With r2SCAN, we obtain for tetragonal Sr3BN3 (P4/mmm, No. 123) an electron effective mass mn* (density of states) of 0.36 m_0, an effective density of states in the conduction band at 300 K of 5.3e+18 per cm³, an energy separation to the next conduction band of 0.43 eV, a hole mass of 0.83 m_0, a density-of-states mass md* for holes of 2.6 m_0 and an effective density of states in the valence band at 300 K of 1.1e+20 per cm³. With r2SCAN, we obtain for monoclinic Sc3Pu(BO3)4 (C2, No. 5) an electron effective mass mn* (density of states) of 22 m_0, an effective density of states in the conduction band at 300 K of 2.6e+21 per cm³, a separation between the lowest conduction band and the next one of the same spin of 0.21 eV, an energy distance to the bottom of the conduction band of opposite spin of 1.58 eV, a density-of-states mass md* for holes of 19 m_0 and an effective density of states in the valence band at 300 K of 2.1e+21 per cm³. With r²SCAN+rVV10, we obtain for orthorhombic CaLaAuTe3 (Cmcm, No. 63) an electron effective mass mn* (density of states) of 0.90 m_0, an effective density of states in the conduction band at 300 K of 2.1e+19 per cm³, an energy separation to the next conduction band of 0.01 eV, a hole mass of 0.74 m_0, a density-of-states mass md* for holes of 0.98 m_0 and an effective density of states in the valence band at 300 K of 2.4e+19 per cm³. With r²SCAN+U, we obtain for Mn2O3F (Amm2) an electron effective mass mn* (density of states) of 3.0 m_0, an effective density of states in the conduction band at 300 K of 1.3e+20 per cm³, a separation between the lowest conduction band and the next one of the same spin of 0.51 eV, a hole mass of 1.2 m_0, a density-of-states mass md* for holes of 1.2 m_0 and an effective density of states in the valence band at 300 K of 3.4e+19 per cm³. Calculations on monoclinic RbGaAs (C2/m, No. 12) with r²SCAN+rVV10 yield an electron effective mass mn* (density of states) of 0.39 m_0, an effective density of states in the conduction band at 300 K of 6.2e+18 per cm³, an energy separation to the next conduction band of 0.99 eV, a hole mass of 0.63 m_0, a density-of-states mass md* for holes of 1.2 m_0 and an effective density of states in the valence band at 300 K of 3.1e+19 per cm³. With r2SCAN, we obtain for BaAl2O(BO3)2 (R32) an electron effective mass mn* (density of states) of 0.54 m_0, an effective density of states in the conduction band at 300 K of 1e+19 per cm³, an energy separation to the next conduction band of 1.47 eV, a hole mass of 7.4 m_0, a density-of-states mass md* for holes of 17 m_0 and an effective density of states in the valence band at 300 K of 1.8e+21 per cm³. With r2SCAN, we obtain for hexagonal barium difluoride an electron effective mass mn* (density of states) of 0.98 m_0, an effective density of states in the conduction band at 300 K of 2.4e+19 per cm³, an energy separation to the next conduction band of 1.62 eV, a hole mass of 3.4 m_0, a density-of-states mass md* for holes of 5.1 m_0 and an effective density of states in the valence band at 300 K of 2.9e+20 per cm³. With r2SCAN, we obtain for monoclinic AcIrH4 (C2/c, No. 15) an electron effective mass mn* (density of states) of 0.65 m_0, an effective density of states in the conduction band at 300 K of 1.3e+19 per cm³, an energy separation to the next conduction band of 1.37 eV, a hole mass of 2.3 m_0, a density-of-states mass md* for holes of 7.7 m_0 and an effective density of states in the valence band at 300 K of 5.4e+20 per cm³.